Simulation summary

As2SeTe2 in R-3m / r2SCAN+rVV10 / bulk modulus: 36 GPa